PET-OMat-S+D3(BJ) (machine-learned potential) run on cubic Kr (Fm-3m), under an applied pressure of 4 GPa finished: volume = 34.9 A^3/atom
MACE-MPA-0 (machine-learned potential) run on tetragonal CrLuRh6 (P4/mmm) (remark: without LO-TO splitting) finished: maximum zone-center phonon frequency (no LO-TO splitting) = 205 cm-1
DFT (r2SCAN) run on rhombohedral CuGa12Nb8Ni3 (R-3m), lattice parameters set to Nb8CuNi3Al12 values finished: mean nearest-neighbour distance = 2.592 Å, first-shell ⟨d⟩ at the Ga site = 2.658 Å
hybrid DFT (HSE06) run on orthorhombic FePd2Se2 (Ibam), uniaxial strain ε = -1.6% along [010] finished: DOS near E_F (about ±0.2 eV) = 0.339 states/eV per atom, electron spin polarization in an energy window around E_F = 15.24 %, highest spin magnetic moment among all atomic sites = 2.829 μB
hybrid DFT (HSE06) run on monoclinic AgCdInMgS4 (Cm), under +3.6% shear between [001] and [010] finished: strong-absorption onset (α = 10 μm⁻¹) = 3.846 eV, reflectance at 589 nm = 17.03 %, optical constant n at 589 nm = 2.396, imaginary part of the refractive index at 589 nm = 0.134, optical constant n at 193 nm = 2.495, imaginary part of the refractive index at 193 nm = 1.358
PET-MAD-S 1.6 (machine-learned potential) run on orthorhombic As4CdMgSi2 (Aem2) finished: transverse wave speed c_T in a polycrystalline solid = 2.584 km/s, θ_D from the mean sound velocity = 297.8 K
r2SCAN+D3(BJ) run on monoclinic Cl6InTl (C2), biaxially strained by -3.6% in the (001) plane, cell otherwise fixed finished: electron effective mass = 0.78 m0
DFT (r2SCAN) run on gamma-Ge4O9Pb, uniaxial strain ε = +3.6% along [100] (remark: doubtful) finished: electron effective mass = 2.10 m0